DFT results

According to r2SCAN meta-GGA, skutterudite cobalt triphosphide has a cohesive energy per atom of 4.23 eV/atom.